Rb₂TeO₂F₄, thin film exposing the (110) face, ~10 Å thick ({10-10} of the parent hexagonal lattice), outermost Rb replaced by Cs
functional: HISS
ionization potential: 7.45 eV

LaTlSSe [R3m], (11-20) surface, 4.3 Å film
functional: PBEsol
ionization potential: 4.82 eV

Cu₂SnTe₃ [Imm2, no. 44], (100) facet, film thickness 4.3 Å
functional: HSE06
ionization potential: 5.08 eV

SrHOI [P6₃mc, no. 186], (112̄0) facet, film thickness 8.4 Å
functional: PBEsol
ionization potential: 5.77 eV

CdHgTe₂ [P3m1, no. 156], (112̄0) facet, film thickness 4.6 Å
functional: HSE03
ionization potential: 5.71 eV

FrLuS₂ [P6₃/mmc, no. 194], (112̄0) facet, film thickness 4.0 Å
functional: HSE06
ionization potential: 5.53 eV

SnSiGe₂ [Imm2, no. 44], (010) facet, 13.6-Å-thick slab passivated with hydrogen
functional: r²SCAN
ionization potential: 4.23 eV

KNa2VSe4, (100) film, about 11 Å thick (on the ordered crystal's own axes), with S for the outermost Se
functional: PBEsol
ionization potential: 5.54 eV

PbCdSnTe3 [Imm2], (100) surface, 4.4 Å film
functional: LDA
ionization potential: 4.71 eV

GaAl₄P₂Sb₃ [Cm, no. 8], (010) facet, film thickness 8.3 Å
functional: r²SCAN+rVV10
ionization potential: 5.30 eV

Lu2ZrO5 [Cmcm], (001) surface, 10.7 Å film
functional: HISS+SOC
ionization potential: 6.10 eV

RhBr₃ [C2/m, no. 12], two-dimensional (2D) nanosheet, thickness of 3 layers
functional: LDA
ionization potential: 6.03 eV